Within LDA, LiAgInTaTe4 in P222, No. 16 is found to have a calculated bandgap energy of 0.00 eV. Na4Y2ScInS8 in C2/m was studied in r2SCAN, where its calculated bandgap energy equals 1.68 eV. manganese aluminum (MnAl) in Pm-3m, No. 221 (biaxial ε∥ = +1%, (110) plane) was studied in PBEsol+DMFT, where its calculated bandgap energy equals 0.00 eV. Cd2BiSbO6 in R-3, No. 148 was studied in r2SCAN, where its calculated bandgap energy equals 2.63 eV. Within HSE06, Sn4Pb2S3Te3 in P3m1 is found to have a calculated bandgap energy of 0.29 eV. Within M06-SX, In2Al6Sb5As3 in P3m1 is found to have a calculated bandgap energy of 0.47 eV. Ba3Au2Zn2P4 in P-3m1, No. 164 (pressure: 6 GPa) was studied in HSE06, where its calculated bandgap energy equals 0.00 eV. TaRuCoGa in P-43m, No. 215 was studied in HSE06, where its calculated bandgap energy equals 0.00 eV.